First-principles data

compound & system & method & remark & result \\
\hline
the reaction Rh(CH2CHCHCH2)(Cp)* → Rh(Cp)* + CH2CHCHCH2* on Rh(111) precovered with 7.6 CO per nm² & 1.57 nm² cell & harmonic transition-state theory on RPBE//rev-vdW-DF2 & an adsorbate's ring lies on the surface, and has nearly left its metal; a lower path may have been missed; DFT didn't follow the whole path; may be too fast, as any rise to the separated fragments isn't counted; the reactant is unbound in this method, so this means little & log10 of the forward rate coefficient in s⁻¹ at 200 °C 1.4; log10 of the forward rate coefficient in s⁻¹ at 300 °C 3.4; log10 of the forward rate coefficient in s⁻¹ at 400 °C 4.8 \\
surface reaction Ti(CH$_{2}$)(CH$_{3}$)* → Ti(CH$_{3}$)* + CH$_{2}$* on C54 TiSi$_{2}$(131) (Si/Ti termination, a < b < c setting) & - & harmonic transition-state theory on optB88-vdW//rev-vdW-DF2 & the same calculation in rev-vdW-DF2 missed its lab check on barriers; the saddle has no imaginary mode on a rigid slab & log10 of the forward rate coefficient in s⁻¹ at 200 °C 5.3; log10 of the forward rate coefficient in s⁻¹ at 300 °C 6.5; log10 of the forward rate coefficient in s⁻¹ at 400 °C 7.3; log10 of the reverse rate constant in s⁻¹ at 300 °C, per site at unit coverages 10.6 \\
the reaction MoO2Cl2* → MoO2Cl* + Cl* on Si-terminated Mo3Si(110) precovered with 5.9 I per nm² & 1.35 nm² cell & harmonic transition-state theory on rev-vdW-DF2 & this method missed its lab check on clean surfaces' barriers; the barrier may be far too high, as the path may not begin at the reactant's lowest pose; the layer rearranges into a higher form than its reference, and a lower one may exist; may be too fast, as any rise to the separated fragments isn't counted & log10 of the forward rate coefficient in s⁻¹ at 200 °C 1.4; log10 of the forward rate coefficient in s⁻¹ at 300 °C 3.4; log10 of the forward rate coefficient in s⁻¹ at 400 °C 4.7; log10(s$_{r}$) at 300 °C, with s$_{r}$ the reactive sticking coefficient without blocking by the layer -10.1 \\
acac-release step SiH$_{2}$OC(CH$_{3}$)(CHC(CH$_{3}$)(O))* ⟶ acac* + SiH$_{2}$* at the Ir(100) surface & acac: acetylacetonate & harmonic transition-state theory on RPBE//rev-vdW-DF2 & the saddle is mainly another motion than the bond's breaking; further bonds break past the saddle & log10 of the forward rate coefficient in s⁻¹ at 200 °C 10.7; log10 of the forward rate coefficient in s⁻¹ at 300 °C 11.0; log10 of the forward rate coefficient in s⁻¹ at 400 °C 11.3; log10 of the reverse rate constant in s⁻¹ at 300 °C, per site at unit coverages 8.9 \\
reaction Hf(NH)Br$_{4}$* + H* → Hf(NH)Br$_{3}$* + HBr* on the Hf/N-terminated HfN(100) surface & - & harmonic transition-state theory on optB88-vdW//rev-vdW-DF2 & the same calculation in rev-vdW-DF2 missed its lab check on barriers; a much lower path may exist; the path's real top is probably higher; only an estimate, as no saddle converged; a reactant or product has no intact minimum & log10(k$_{f}$/s⁻¹) at 200 °C, per site at unit coverages -12.4; log10(k$_{f}$/s⁻¹) at 300 °C, per site at unit coverages -7.9; log10(k$_{f}$/s⁻¹) at 400 °C, per site at unit coverages -4.8 \\
step Ru(c-CH$_{2}$CHCHCHCHCH)(CO)$_{3}$(ad) → Ru(CO)$_{3}$(ad) + c-CH$_{2}$CHCHCHCHCH(ad) at the Al/Ru-terminated (110) face of RuAl & - & harmonic transition-state theory on optB88-vdW//rev-vdW-DF2 & the same calculation in rev-vdW-DF2 missed its lab check on barriers; a ligand is bound by another atom than usual; an earlier saddle may be higher & log10 of the forward rate coefficient in s⁻¹ at 200 °C 12.2; log10 of the forward rate coefficient in s⁻¹ at 300 °C 12.5; log10 of the forward rate coefficient in s⁻¹ at 400 °C 12.7 \\
CH$_{3}$OH* → CH$_{2}$OH* + H*, Ru(10$\bar{1}$5), 1.2 chd nm⁻² precoverage & 1.69 nm² cell, chd: 1,3-cyclohexadiene & harmonic transition-state theory on r2SCAN+rVV10//rev-vdW-DF2 & the same calculation in rev-vdW-DF2 missed its lab check on clean surfaces' barriers & log10 of the forward rate coefficient in s⁻¹ at 200 °C 8.7; log10 of the forward rate coefficient in s⁻¹ at 300 °C 9.2; log10 of the forward rate coefficient in s⁻¹ at 400 °C 9.6; log10 of the reverse rate constant in s⁻¹ at 300 °C, per site at unit coverages 5.4 \\
SiH$_{2}$SiH$_{2}$* → 2 SiH$_{2}$* on Co/Si-terminated CoSi$_{2}$(110) & - & harmonic transition-state theory on r2SCAN+rVV10//rev-vdW-DF2 & the same calculation in rev-vdW-DF2 missed its lab check on barriers; the saddle has no imaginary mode on a rigid slab; the barrier may be far too high, as the path may not begin at the reactant's lowest pose & log10 of the forward rate coefficient in s⁻¹ at 200 °C 1.0; log10 of the forward rate coefficient in s⁻¹ at 300 °C 3.2; log10 of the forward rate coefficient in s⁻¹ at 400 °C 4.7; log10 of the reverse rate constant in s⁻¹ at 300 °C, per site at unit coverages 6.0 \\
the reaction MoCp(CO)2(NO)* → MoCp(CO)2* + NO* on Mo(110) precovered with 6.8 O per nm² & 1.75 nm² cell & harmonic transition-state theory on RPBE//rev-vdW-DF2 & an adsorbed state may be short-lived; only an estimate, as no saddle converged; may be too fast, as any rise to the separated fragments isn't counted & log10 of the forward rate coefficient in s⁻¹ at 200 °C 0.9; log10 of the forward rate coefficient in s⁻¹ at 300 °C 3.0; log10 of the forward rate coefficient in s⁻¹ at 400 °C 4.5 \\
dissociation of adsorbed Ti(CH$_{3}$)Cl$_{3}$ into adsorbed TiCl$_{3}$ and CH$_{3}$ on the Al-terminated Al$_{3}$Ti(110) surface precovered with 17.1 aluminum atoms per nm² & A = 1.4 nm² & harmonic transition-state theory on RPBE//rev-vdW-DF2 & the path may rise further; only an estimate, as no saddle converged; may be too fast, as any rise to the separated fragments isn't counted; the reactant is unbound in this method, so this means little & log10 of the forward rate coefficient in s⁻¹ at 200 °C 9.0; log10 of the forward rate coefficient in s⁻¹ at 300 °C 9.5; log10 of the forward rate coefficient in s⁻¹ at 400 °C 9.9 \\
reaction CH$_{2}$C(O)CHC(O)O* + O* → CHC(O)CHC(O)O* + OH* on the Pt(111) surface & - & harmonic transition-state theory on r2SCAN+rVV10//rev-vdW-DF2 & the same calculation in rev-vdW-DF2 missed its lab check on barriers & log10(k$_{f}$/s⁻¹) at 200 °C, per site at unit coverages -3.7; log10(k$_{f}$/s⁻¹) at 300 °C, per site at unit coverages -0.8; log10(k$_{f}$/s⁻¹) at 400 °C, per site at unit coverages 1.3; log10 of the reverse rate constant in s⁻¹ at 300 °C, per site at unit coverages 1.7 \\
the reaction CCHCHCHC* → CHCHC* + CHC* on Al-terminated D023-ZrAl3(110) & - & harmonic transition-state theory on r2SCAN+rVV10//rev-vdW-DF2 & the same calculation in rev-vdW-DF2 missed its lab check on barriers & log10 of the forward rate coefficient in s⁻¹ at 200 °C -0.6; log10 of the forward rate coefficient in s⁻¹ at 300 °C 1.7; log10 of the forward rate coefficient in s⁻¹ at 400 °C 3.3; log10 of the reverse rate constant in s⁻¹ at 300 °C, per site at unit coverages 4.4 \\
the reaction SiCl4* → SiCl3* + Cl* on Si-terminated tetragonal MoSi2(112) precovered with 3.6 (Cp) per nm² & 1.65 nm² cell & harmonic transition-state theory on rev-vdW-DF2 & this method missed its lab check on clean surfaces' barriers; the barrier may be too high, as the path starts above the reactants' lowest state; the layer rearranges into a higher form than its reference, and a lower one may exist; the search may have missed a lower arrangement of the layer; the saddle is mainly another motion than the bond's breaking; may be too fast, as any rise to the separated fragments isn't counted & log10 of the forward rate coefficient in s⁻¹ at 200 °C -17.1; log10 of the forward rate coefficient in s⁻¹ at 300 °C -12.1; log10 of the forward rate coefficient in s⁻¹ at 400 °C -8.5; log10(s$_{r}$) at 300 °C, with s$_{r}$ the reactive sticking coefficient without blocking by the layer -24.9 \\
splitting of chemisorbed C$_{2}$H$_{5}$ into adsorbed C$_{2}$H$_{4}$ and a hydrogen adatom on Si-terminated Mo$_{5}$Si$_{3}$(110) & - & harmonic transition-state theory on optB88-vdW//rev-vdW-DF2 & the same calculation in rev-vdW-DF2 missed its lab check on barriers & log10 of the forward rate coefficient in s⁻¹ at 200 °C 0.7; log10 of the forward rate coefficient in s⁻¹ at 300 °C 2.8; log10 of the forward rate coefficient in s⁻¹ at 400 °C 4.2; log10 of the reverse rate constant in s⁻¹ at 300 °C, per site at unit coverages -0.4 \\
the reaction ScCp2* + H* → Sc(Cp)* + CpH* on Sc/Si-terminated ScSi(010) (axes c < a < b) & - & harmonic transition-state theory on RPBE//rev-vdW-DF2 & the path's real top is probably higher; only an estimate, as no saddle converged & log10(k$_{f}$/s⁻¹) at 200 °C, per site at unit coverages -13.5; log10(k$_{f}$/s⁻¹) at 300 °C, per site at unit coverages -8.8; log10(k$_{f}$/s⁻¹) at 400 °C, per site at unit coverages -5.5; log10 of the reverse rate constant in s⁻¹ at 300 °C, per site at unit coverages 6.4 \\
the reaction Ni(CH3N(CH3)CH2CHN(CH3)CH3)* → Ni* + CH3N(CH3)CH2CHN(CH3)CH3* on Al-terminated NiAl(100) & - & harmonic transition-state theory on optB88-vdW//rev-vdW-DF2 & the same calculation in rev-vdW-DF2 missed its lab check on barriers & log10 of the forward rate coefficient in s⁻¹ at 200 °C 0.3; log10 of the forward rate coefficient in s⁻¹ at 300 °C 2.5; log10 of the forward rate coefficient in s⁻¹ at 400 °C 4.0; log10 of the reverse rate constant in s⁻¹ at 300 °C, per site at unit coverages 2.8 \\
reaction W(CH$_{3}$)$_{6}$* + O* → W(CH$_{2}$)(CH$_{3}$)$_{5}$* + OH* on the W(110) surface & - & harmonic transition-state theory on r2SCAN+rVV10//rev-vdW-DF2 & the same calculation in rev-vdW-DF2 missed its lab check on barriers & log10(k$_{f}$/s⁻¹) at 200 °C, per site at unit coverages 0.4; log10(k$_{f}$/s⁻¹) at 300 °C, per site at unit coverages 2.4; log10(k$_{f}$/s⁻¹) at 400 °C, per site at unit coverages 3.9; log10 of the reverse rate constant in s⁻¹ at 300 °C, per site at unit coverages -15.3 \\
adsorbed AlClI → adsorbed AlCl + adsorbed I on θ-CuAl$_{2}$(101) with Al/Cu termination & - & harmonic transition-state theory on r2SCAN+rVV10//rev-vdW-DF2 & the same calculation in rev-vdW-DF2 missed its lab check on barriers & log10 of the forward rate coefficient in s⁻¹ at 200 °C 10.6; log10 of the forward rate coefficient in s⁻¹ at 300 °C 11.0; log10 of the forward rate coefficient in s⁻¹ at 400 °C 11.2; log10 of the reverse rate constant in s⁻¹ at 300 °C, per site at unit coverages 8.2 \\
the reaction NiCp(NO)* → Ni(NO)* + (Cp)* on Ni/Si-terminated NiSi(111) precovered with 2.6 N(CH3)2 per nm² & 1.16 nm² cell & harmonic transition-state theory on optB88-vdW//rev-vdW-DF2 & the same calculation in rev-vdW-DF2 missed its lab check on clean surfaces' barriers; the layer rearranges into a higher form than its reference, and a lower one may exist; an adsorbed state may be short-lived; the path may rise further; only an estimate, as no saddle converged; may be too fast, as any rise to the separated fragments isn't counted & log10 of the forward rate coefficient in s⁻¹ at 200 °C -3.8; log10 of the forward rate coefficient in s⁻¹ at 300 °C -1.0; log10 of the forward rate coefficient in s⁻¹ at 400 °C 1.0 \\
the reaction AlH2(Cp)* → AlH(Cp)* + H* on Al/Cu-terminated η2-CuAl(001) (axes b < c < a) & - & harmonic transition-state theory on optB88-vdW//rev-vdW-DF2 & the same calculation in rev-vdW-DF2 missed its lab check on barriers; no saddle was found on the path & log10 of the forward rate coefficient in s⁻¹ at 200 °C 9.9; log10 of the forward rate coefficient in s⁻¹ at 300 °C 10.6; log10 of the forward rate coefficient in s⁻¹ at 400 °C 11.2; log10 of the reverse rate constant in s⁻¹ at 300 °C, per site at unit coverages 11.5; log10 of the reactive sticking coefficient at 300 °C 0.0 \\
reaction Si2H6* → SiH3SiH2* + H* on Si-terminated PtSi(011) (axes b < a < c) precovered with 3.8 CH3 per nm² & A = 1.58 nm² & harmonic transition-state theory on optB88-vdW//rev-vdW-DF2 & the same calculation in rev-vdW-DF2 missed its lab check on clean surfaces' barriers & log10 of the forward rate coefficient in s⁻¹ at 200 °C 8.7; log10 of the forward rate coefficient in s⁻¹ at 300 °C 9.3; log10 of the forward rate coefficient in s⁻¹ at 400 °C 9.6; log10 of the reverse rate constant in s⁻¹ at 300 °C, per site at unit coverages -0.3 \\
Si$_{3}$H$_{8}$(a) → SiH$_{3}$SiHSiH$_{3}$(a) + H(a) on Si-terminated NiSi$_{2}$(111) predosed to a coverage of 8.7 Cl atoms/nm² & A = 1.15 nm² & harmonic transition-state theory on RPBE//rev-vdW-DF2 & the surface itself rearranges; the reactant is unbound in this method, so this means little & log10 of the forward rate coefficient in s⁻¹ at 200 °C -16.8; log10 of the forward rate coefficient in s⁻¹ at 300 °C -11.8; log10 of the forward rate coefficient in s⁻¹ at 400 °C -8.4 \\
SiCl$_{4}$* → SiCl$_{3}$* + Cl* on Co-precovered Co/Si-terminated CoSi(100) (20.5 Co/nm²) & A = 1.17 nm² & harmonic transition-state theory on RPBE//rev-vdW-DF2 & may be too fast, as any rise to the separated fragments isn't counted; further bonds break past the saddle; the reactant is unbound in this method, so this means little & log10 of the forward rate coefficient in s⁻¹ at 200 °C 6.5; log10 of the forward rate coefficient in s⁻¹ at 300 °C 7.5; log10 of the forward rate coefficient in s⁻¹ at 400 °C 8.3 \\
surface step SiHCl$_{3}$* → SiHCl$_{2}$* + Cl* on the Ni termination of δ-Ni$_{2}$Si(100) (cell axes b < a < c) covered beforehand with 2.9 CH$_{2}$CHCH$_{2}$ per nm² & A = 1.05 nm² & harmonic transition-state theory on RPBE//rev-vdW-DF2 & the layer rearranges into a higher form than its reference, and a lower one may exist; a pose with a barely broken bond is lower; an adsorbed state may be short-lived; the barrier may be too high, as the path starts above the reactants' lowest state; the reactant is unbound in this method, so this means little & log10 of the forward rate coefficient in s⁻¹ at 200 °C 8.2; log10 of the forward rate coefficient in s⁻¹ at 300 °C 9.0; log10 of the forward rate coefficient in s⁻¹ at 400 °C 9.5 \\
SiH$_{3}$Cl(a) → SiH$_{3}$(a) + Cl(a) on Si-terminated NbSi$_{2}$(10$\bar{1}$2) predosed to a coverage of 16.3 F atoms/nm² & A = 1.53 nm² & harmonic transition-state theory on optB88-vdW//rev-vdW-DF2 & the same calculation in rev-vdW-DF2 missed its lab check on clean surfaces' barriers; the surface itself rearranges; an adsorbed state may be short-lived; it may split as it lands; the layer has a lower arrangement that the search missed; the barrier may be too high, as the path starts above the reactants' lowest state; the saddle has no imaginary mode on a rigid slab; the layer rearranges into a higher form than its reference, and a lower one may exist; may include a further rebuilding of the surface & log10 of the forward rate coefficient in s⁻¹ at 200 °C -27.9; log10 of the forward rate coefficient in s⁻¹ at 300 °C -21.3; log10 of the forward rate coefficient in s⁻¹ at 400 °C -16.6 \\
reaction AlCpI2* → AlI2* + (Cp)* on Al/Ir-terminated IrAl(110) & - & harmonic transition-state theory on rev-vdW-DF2 & this method missed its lab check on barriers; an adsorbate's ring lies on the surface, and has nearly left its metal; further bonds break past the saddle & log10 of the forward rate coefficient in s⁻¹ at 200 °C 5.8; log10 of the forward rate coefficient in s⁻¹ at 300 °C 7.2; log10 of the forward rate coefficient in s⁻¹ at 400 °C 8.1 \\
fragmentation of adsorbed Al(C$_{2}$H$_{5}$)$_{3}$Cl into Al(C$_{2}$H$_{5}$)$_{2}$Cl and C$_{2}$H$_{5}$ adspecies on Al-terminated Ni$_{2}$Al$_{3}$(10$\bar{1}$1) & - & harmonic transition-state theory on r2SCAN+rVV10//rev-vdW-DF2 & the same calculation in rev-vdW-DF2 missed its lab check on barriers & log10 of the forward rate coefficient in s⁻¹ at 200 °C 7.9; log10 of the forward rate coefficient in s⁻¹ at 300 °C 8.8; log10 of the forward rate coefficient in s⁻¹ at 400 °C 9.4; log10 of the reverse rate constant in s⁻¹ at 300 °C, per site at unit coverages 2.0 \\